Simulation summary

A surface Al atom (bonded to 4 O; 3.0 Å below the adsorbate-free surface's top heavy atom) beside reacted Mo(NtBu)2(NMe2)2 (turned into C12H31MoN4 (with H from the slab, on O)) on amorphous Al2O3 with a surface OH density of 7.2 nm⁻² (adsorption density 0.45 nm⁻²) was studied in r2SCAN ΔSCF on r2SCAN+rVV10 geometries (remark: its lab check passed, but had no case like this; one small patch, and a learned potential made the glass; the surface is metastable, as it has a lower form; other products may be lower), where its core-level Al 2p3/2 binding-energy shift (relative to the substrate's own line) equals 0.14 eV, its initial-state part of the Al 2p3/2 shift (relative to the substrate's own line) equals 0.03 eV and its final-state (screening) part of the Al 2p3/2 shift (relative to the substrate's own line) equals 0.11 eV.